DFT results

amorphous SiO2 with a surface OH density of 4.1 nm⁻², reaction O-H* + SiH3(NiPr2) → O-SiH2(NiPr2)* + H2 (first ligand exchange), A_cell = 1.45 nm² by RPBE//r2SCAN+rVV10 (remark: not checked against measurements; one patch of a glass that a learned potential made) => adsorption energy E_ads of the reactant (negative = exothermic) 0.11 eV, reaction energy with reactants and products at infinite separation -0.65 eV, E(separated products) − E(separated reactants) at the best site found -0.47 eV, reaction energy ΔE from non-interacting reactants to adsorbed products, desorption not included -0.32 eV
Si(111) surface with each topmost Si atom bonded to one H atom, etch step (*Si)Si(OH)3 + HF(g) → *SiH + SiF(OH)3(g) (HF breaking the last Si-Si back bond), A_cell = 1.15 nm² by HSE06-D3(BJ)//r2SCAN+rVV10 (remark: not checked against measurements) => adsorption energy E_ads before reaction (negative = exothermic) -0.52 eV, ΔE_rxn with reactants and products at infinite separation -1.04 eV, adsorbed product complex energy with respect to the isolated reactants -1.33 eV, E_des of the gaseous product 0.29 eV
adsorbate-free Si0.5Ge0.5(001)-(2×1), reaction AsH3(g) → AsH2* + H* (dissociative adsorption) at the two atoms of one dimer (bare Si and bare Si), in-plane supercell area 2.46 nm² by HSE06-D3(BJ)//r2SCAN+rVV10 (remark: not checked against measurements; one random arrangement of the alloy) => E_ads before reaction (negative = bound) -1.25 eV, product energy referenced to the separated reactants -2.52 eV
clean (001) surface of silicon with 2×1 periodicity, reaction SiH4(g) → SiH3* + H* (dissociative adsorption; SiH3 goes to the Sn atom and H to the Si atom) at the two atoms of one dimer (bare Si and bare Sn), in-plane supercell area 2.36 nm² by r2SCAN+rVV10 (remark: not checked against measurements) => E_ads before reaction (negative = bound) -0.47 eV, product energy referenced to the separated reactants -1.64 eV
H-terminated Ge(001)-(2×1) except at the reaction site, reaction SiCl4(g) → SiCl3* + Cl* (dissociative adsorption) at the two atoms of one dimer (bare Ge and bare Ge), in-plane supercell area 2.56 nm² by HSE06-D3(BJ)//r2SCAN+rVV10 (remark: not checked against measurements) => E_ads before reaction (negative = bound) -0.62 eV, product energy referenced to the separated reactants -2.05 eV